Within r2SCAN, Ga grain-boundary diffusion in fcc Cu along the Σ5 (210)[001] symmetric tilt boundary (remark: this method missed its lab check) is found to have an energy change on segregation from the lowest-energy site in bulk Cu (negative if energetically favourable) of -0.20 eV.